First-principles data

formula; symmetry; method; result
Rb3LuP2S8; P21; r²SCAN+rVV10; "electrons per atom (filled shells, Rb 4p) 6.0; band centre from the valence band top (filled shells, Rb 4p) -10.15 eV; electrons per atom (filled shells, Lu 5d) 1.8; electrons per atom (filled shells, Lu 4f) 14; band centre from the valence band top (filled shells, Lu 4f) -4.27 eV; electrons per atom (filled shells, P 3p) 2.8"
Ba4GeN4; P-1; DFT-r2SCAN; "electrons per atom (filled shells, N 2p) 4.6; band centre from the valence band top (filled shells, N 2p) -1.25 eV"
ScAgBi2; P4/mmm; DFT-r2SCAN; "electrons per atom (filled shells, Bi 6p) 3.6; band centre from the Fermi level (filled shells, Bi 6p) -3.16 eV"
monoclinic thallium actinium scandium selenide (Tl3AcSc2Se6); C2/m, monoclinic; r²SCAN+rVV10; "electrons per atom (filled shells, Tl 6s) 1.9; band centre from the valence band top (filled shells, Tl 6s) -5.08 eV; electrons per atom (filled shells, Tl 6p) 1.0; electrons per atom (filled shells, Sc 3d) 1.6; electrons per atom (filled shells, Ac 6d) 1.9; electrons per atom (filled shells, Ac 5f) 0.4"
hexagonal manganese scandium oxide (MnScO3); P63cm, hexagonal; r²SCAN+U; "electrons per atom (filled shells, Mn 3d) 4.9; band centre from the valence band top (filled shells, Mn 3d) -3.33 eV; electrons per atom (filled shells, Sc 3d) 1.1; band centre from the valence band top (filled shells, Sc 3d) -3.42 eV; electrons per atom (filled shells, O 2p) 5.0; band centre from the valence band top (filled shells, O 2p) -3.20 eV"
rhombohedral Ca-Cu-Al compound Ca3Cu2Al7; R-3m, rhombohedral; DFT-r2SCAN; "electrons per atom (filled shells, Cu 3d) 9.7; band centre from the Fermi level (filled shells, Cu 3d) -3.66 eV; electrons per atom (filled shells, Al 3p) 2.6; band centre from the Fermi level (filled shells, Al 3p) -2.98 eV"
triclinic C19H15BrN2O; P-1, triclinic; r²SCAN+rVV10; "electrons per atom (filled shells, N 2p) 3.8; band centre from the valence band top (filled shells, N 2p) -5.43 eV; electrons per atom (filled shells, Br 4p) 5.0; band centre from the valence band top (filled shells, Br 4p) -3.20 eV"
C12H16N2O3; P-1; r²SCAN+rVV10; "electrons per atom (filled shells, N 2p) 3.6; band centre from the valence band top (filled shells, N 2p) -4.86 eV"